The etch step (*NH)SiF(CH3)2 + HCl(g) → *NH2 + SiClF(CH3)2(g) (HCl breaking the last Si-N back bond) on α-cristobalite SiO2(101) slab terminated by 4.9 single Si–OH groups per nm² of surface (in-plane cell area of 1.63 nm²) was studied in r²SCAN+rVV10 (remark: a proton is already shared or passed in the adsorbed state), where its zero-point vibrational energy (ZPVE) correction to the pre-reaction adsorption energy equals 0.15 eV.

Within r²SCAN+rVV10, the reaction N-H* + FeCp2 → N-Fe(C5H5)* + CpH (first ligand exchange) on beta-Si3N4 (0001) surface, 6.0 NH2/nm² + 6.0 NH/nm² (surface supercell of 1.50 nm²) is found to have a zero-point vibrational energy (ZPVE) correction to the adsorption energy of the reactant before it reacts of 0.02 eV and a zero-point correction to ΔE_rxn, from the separated reactants to the separated products of -0.12 eV.

Within r²SCAN+rVV10, the reaction Zn(C2H5)2(g) → ZnC2H5* + C2H5* (dissociative adsorption; ZnC2H5 goes to the As atom and C2H5 to the Ga atom) at two bonded surface atoms (bare Ga and bare As) on bare GaAs(111)A(2×2) slab (surface supercell of 1.66 nm²) is found to have a zero-point vibrational energy (ZPVE) correction to the adsorption energy of the reactant before it reacts of 0.00 eV and a difference in zero-point energy between the product and the separated reactants (product minus reactants) of 0.03 eV.

Within r²SCAN+rVV10, the ligand transfer F* + HCl → Cl* + HF, which hands Cl to a top Al atom (originally bonded to 5 F) on α-AlF3(01-12) at its fivefold-coordinated site (cell area 1.92 nm²) is found to have a ΔZPE_ads (before reaction) of 0.06 eV.

The etch step Cl(g) → Cl (on its neighbour Si), with the surface's Si-Si parted (the first reaction of Cl• near the C-Si back bond of (*Si)2CCl2; once the site has reacted with 1 Cl2; C in place of the reacting Si atom) on Si(100)-(2×1) passivated with one Cl per dimer atom (two per dimer) (cell area 1.18 nm²) was studied in r²SCAN+rVV10 (remark: includes the strain of a crowded layer; without the halogen atom's spin-orbit coupling), where its ΔZPE_ads (before reaction) equals 0.01 eV.

Within r²SCAN+rVV10, the etch step CH2F2(g) → CH2F (on 1 Cu) + F (on 1 Cu), with the surface's Cu-Cu and Cu-Cu formed (CH2F2 breaking its C-F bond) on pristine Cu2O(111) (in-plane cell area of 1.24 nm²) (remark: the surface is metastable, as it has a lower form) is found to have a zero-point vibrational energy (ZPVE) correction to the pre-reaction adsorption energy of 0.01 eV and a ΔE_ZPE for forming the product from the separated reactants of -0.06 eV.

Within r²SCAN+rVV10, the reaction Ti(OiPr)4 → Ti(OiPr)3* + OiPr* (dissociative adsorption) on bare monoclinic ZrO2(-111) (simulation cell of area 1.33 nm²) is found to have a ΔZPE of adsorption prior to reaction of 0.02 eV and a ZPE(product) − ZPE(separated reactants) of 0.00 eV.

The reaction O-AlMeCl* + O → O-AlCl(CH2)* + OH (hydrogen abstraction by a radical; following O-H* + AlMe2Cl → O-AlMeCl* + CH4; the grafted Al is bonded to one O and two OH of the surface) on hydroxylated α-Al2O3(0001), with 15.3 bridging OH per nm² (simulation cell of area 1.37 nm²) was studied in r²SCAN+rVV10 (remark: no other adsorption site was searched), where its ΔZPE of adsorption prior to reaction equals 0.03 eV.